Simulation summary

When the gas-phase reaction CoCp2 + Si(NH2)4 → Co(NH2)Cp + Si(NH2)3(cyclo[CHCHCHCHCH]) (second reactant: a molecular model of an amino group; surface modeled: silicon nitride) is calculated with ωB97X-D3(BJ), the newly formed Co–N bond distance in product 1 is 1.82 Å, the BO_Mayer(Co–N) of the new bond in product 1 is 1.07, the q_Co (Hirshfeld, product 1) is 0.33 e, the distance between the newly bonded Si and C atoms in the second product is 1.91 Å, the Mayer's bond order for the new silicon-carbon bond in the second-listed product is 0.92 and the Hirshfeld (stockholder) charge on the second product's Si atom is 0.45 e.